According to r2SCAN-D4//ωB97X-D3(BJ), the reactant complex of the gas-phase oxidative addition Rh(C2H4)(acac) + Si2H6 → Rh(C2H4)(SiH3)2(acac) (singlet; acac: acetylacetonate) (remark: not checked against measurements) has an enthalpy at 298 K relative to the separated reactants of -187.8 kJ/mol. According to PBE0-D3(BJ)//ωB97X-D3(BJ), the exit-channel complex of the gas-phase Ga(CH3)3 + SiH2I2 → Ga(CH3)2I + SiH2ICH3 ligand exchange (singlet) (remark: not checked against measurements) has an enthalpy at 298 K relative to the separated reactants of -122.7 kJ/mol. At the PW6B95-D3(BJ)//ωB97X-D3(BJ) level, an intermediate of the gas-phase ligand exchange WF6 + AlCl3 → WClF5 + AlCl2F (singlet, with both the old and the new bonds) (remark: not checked against measurements) shows an enthalpy at 298 K relative to the separated reactants of -30.2 kJ/mol. According to ωB97M-V//ωB97X-D3(BJ), the reactant-side complex (MoO2Br2 + HOSiH2OSiH2OH → MoO2(OSiH2OSiH2OH)Br + HBr, gas phase) (singlet; path: proton relay through the neighboring OH; second reactant: a molecular model of a pair of neighbouring silanols; surface modeled: silica) (remark: not checked against measurements) has an enthalpy at 298 K relative to the separated reactants of -73.2 kJ/mol. According to PBE0-D3(BJ)//ωB97X-D3(BJ), the product complex of the gas-phase ligand exchange Ru(C2H5)Cp(CO)2 + BH3 → RuHCp(CO)2 + BH2CH2CH3 (singlet) (remark: not checked against measurements) has an enthalpy at 298 K relative to the separated reactants of -121.8 kJ/mol. At the PW6B95-D3(BJ)//ωB97X-D3(BJ) level, the reactant complex of the gas-phase reaction Ru(tmm)(CO)2 + HOSiH2OSiH2OH → RuH(OSiH2OSiH2OH)(tmm)(CO)2 (singlet; second reactant: a molecular model of a pair of neighbouring silanols; surface modeled: silica; tmm: trimethylenemethane) (remark: not checked against measurements) shows an enthalpy at 298 K relative to the separated reactants of -116.6 kJ/mol. At the r2SCAN-D4//ωB97X-D3(BJ) level, the product complex of the gas-phase reaction Hf(N(CH3)2)4 + Si(OH)(NH2)3 → Hf(OSi(NH2)3)(N(CH3)2)3 + HN(CH3)2 (singlet; second reactant: a molecular model of a silanol on nitride; surface modeled: silicon nitride) (remark: not checked against measurements) shows an enthalpy at 298 K relative to the separated reactants of -164.0 kJ/mol. According to r2SCAN-D4//ωB97X-D3(BJ), the precursor complex in the gas-phase ligand metathesis of AlCl3 with AlH(CH3)2 giving AlHCl2 and Al(CH3)2Cl (singlet) (remark: not checked against measurements) has an enthalpy at 298 K relative to the separated reactants of -124.9 kJ/mol.